Calculated properties

monoclinic InB3N4 (Cm, no. 8), (001) plane strained biaxially by +1% | SevenNet-l3i5 (machine-learned potential) | energy relative to the unstrained cell 2.188 meV/atom | mean in-plane stress, positive in tension 3.892 GPa
γ-Si3N4 (Fd-3m), +3% biaxial strain in the (111) plane | PBEsol | energy relative to the unstrained cell 35.42 meV/atom | mean in-plane stress, positive in tension 21.48 GPa
orthorhombic Al3PAsSb (C222, no. 21), ε = -3% along [010], all other strain components zero | PET-OMat-S (machine-learned potential) | energy relative to the unstrained cell 6.798 meV/atom | uniaxial stress, positive in tension -2.939 GPa
cubic Ca3GaO (Pm-3m, no. 221), +1.6% (001) biaxial strain, out-of-plane dimension fixed | MACE-MPA-0 (machine-learned potential) | energy relative to the unstrained cell 4.048 meV/atom | mean in-plane stress, positive in tension 1.764 GPa